Calculated properties

| Crystal | Space group | Functional | Result |
|---|---|---|---|
| Rb<sub>2</sub>Tl<sub>2</sub>CdF<sub>6</sub> | C2/m | r²SCAN | electron mass (at 13° from the normal to the ab plane) 0.44 m_e; electron mass (along b) 0.59 m_e; electron mass (at 13° from a) 0.67 m_e |
| TiRuRh6 | P4/mmm | r²SCAN | elastic constant (C11) 496 GPa; elastic constant (C12) 114 GPa; elastic constant (C13) 193 GPa; elastic constant (C33) 420 GPa; elastic constant (C44) 188 GPa; elastic constant (C66) 109 GPa |
| Y<sub>4</sub>In<sub>5</sub> | P6<sub>3</sub>/mcm | r²SCAN | permittivity at 633 nm (ε1) -8.1; permittivity at 633 nm (ε2) 21 |
| Sc4GeC2As | P-6m2 | r²SCAN | colour CIELAB (L*) 79; colour CIELAB (a*) -4; colour CIELAB (b*) 7; colour CIELAB (C*) 9 |